{"compound": "Mg2CdZn4O7", "space_group": "R3m", "system": "neutral O vacancy (V_O) (site 2 of 7), 42 atoms per supercell, pure elements as reference", "method": "DFT-r2SCAN", "E_form [eV]": 4.19}
{"compound": "Mo2SSeTe2", "space_group": "C2/m", "system": "sheet, 1 layer", "method": "r2SCAN+D3(BJ)", "remark": "doubtful", "ionization potential (IP) [eV]": 5.87}